| compound | symmetry | case | method | remark | computed smallest direct gap [eV] | experiment |
|---|---|---|---|---|---|---|
| rhombohedral SrAl2TiO6 (strontium aluminum titanium oxide) | R32 | - | GW (G0W0@PBE) | - | 3.499 | - |
| tetragonal K3Ta2NbO9 (potassium tantalum niobium oxide) | P4/mmm | +2% biaxial (110) strain at constant perpendicular cell length | HSE06@PBE | - | 3.997 | - |
| trigonal ordered In0.5Ga0.5S0.5Se0.5 | P-3m1 | +3.6% biaxial (0001) strain at constant perpendicular cell length | HSE06@PBE | - | 0.815 | - |
| Pb3Ta2O8 | C2 | - | HSE06 | - | 4.169 | - |
| monoclinic GeSi2N4 | Pm | uniaxial [010] strain of +3% | r2SCAN | - | 4.139 | - |
| monoclinic ordered In0.25Ga0.375Al0.375N | Pm | - | mBJ | - | 2.037 | - |
| cubic strontium diiodide | Fm-3m | (001) biaxial strain, ε = -1.5% | HSE06@PBE | - | 3.935 | - |
| trigonal Zn5CdSTe5 | P3m1 | - | rev-vdW-DF2 | doubtful: the gap is so narrow that the bands may be crossed or inverted | 0.138 | - |
| tetragonal NaAgHgTe2 (sodium silver mercury telluride) | P-4m2 | - | PBE0 | - | 1.094 | - |
| tetragonal ordered Sc0.75Al0.25N | P4/mmm | uniaxial [110] strain of +2.4%, laterally clamped | PBE | doubtful: the gap is so narrow that the bands may be crossed or inverted | 0.109 | - |
| ordered PbS0.5Se0.5 | - | freestanding sheet | LDA | doubtful | 1.274 | - |
| orthorhombic ordered Si0.5Ge0.5 | Imm2 | - | MS2 | - | 1.485 | - |
| trigonal ordered ScTeCl0.5I0.5 | P3m1 | - | LDA | - | 1.273 | - |
| rhombohedral Y3AlO6 (yttrium aluminum oxide) | R3 | - | r2SCAN | - | 5.372 | - |
| LiI | Fm-3m | at 4 GPa | GW (G0W0@LDA) | - | 6.512 | LiI (rock salt, Fm-3m) at ambient pressure: band gap = 6.1 eV (mostly low-temperature values) |
| rhombohedral ordered Cd0.8Zn0.2S0.6Se0.4 | R3m | (0001) biaxial strain, ε = +2.4% | LDA | - | 0.406 | - |
| Ba3HfZr2O9 | P4/mmm | - | r2SCAN | - | 3.990 | - |
| orthorhombic MgBaTe2O7 | Ama2 | - | LDA | - | 2.109 | - |
| KNbO3 | Pm-3m | on the lattice of AgNbO3 | GW (G0W0@PBE) | - | 3.276 | - |
| GeSnO4 | P-6m2 | - | HSE06@PBE | - | 4.026 | - |
| rhombohedral ordered AgTa0.5Nb0.5O3 | R3 | +2% biaxial (0001) strain at constant perpendicular cell length | PBE | - | 2.217 | - |
| cubic zinc monoselenide | F-43m | cell parameters taken from ZnS | WC | - | 1.614 | unstrained ZnSe (zincblende, F-43m): band gap = 2.7 eV (298 K) |
| ScAlN2 | P4/mmm | +1.6% biaxial strain in the (110) plane, other dimensions held | r2SCAN | - | 1.167 | - |
| ordered W0.5Mo0.5Se2 | - | freestanding sheet | GFN1-xTB (tight binding) | - | 1.641 | - |
| monoclinic ordered GeS0.25Se0.75 | Pm | uniaxial [010] strain of +0.5% | HSE06@PBE | - | 1.554 | - |
| rhombohedral ScGa2AlO6 (scandium gallium aluminum oxide) | R3 | - | PBE0 | - | 6.735 | - |
| HfZrSnSe6 | - | sheet | PBEsol | doubtful: the gap is so narrow that the bands may be crossed or inverted | 0.480 | - |
| W2Se3S | - | sheet, +3% uniaxial strain along a shortest lattice vector | HSE06@PBE | - | 1.917 | - |
| monoclinic Si2CO6 | C2 | uniaxial [010] strain of +2% | HSE06@PBE | - | 8.125 | - |
| tetragonal LuSi2NbO8 | I-4m2 | (100) biaxial strain, ε = +3.6% | PBE | - | 2.734 | - |
| trigonal In3GaAl2P6 (indium gallium aluminum phosphide) | P3m1 | shear strain of +3.38% between the [11-20] and [0001] directions | PBEsol+D3(BJ) | - | 0.785 | - |
| rhombohedral Li4PCl | R-3m | (0001) biaxial strain, ε = -1.5% | GW (G0W0@PBE) | - | 1.892 | - |